Computed values

P solute at the Σ5(210)[001] STGB in fcc Ir (one solute atom per 0.83 nm²) was studied in r²SCAN (remark: not checked against measurements; the fracture surfaces are metastable), where its free-surface segregation energy from a substitutional site in bulk Ir (negative if bound) (solute left where the cleavage finds it) equals -3.70 eV.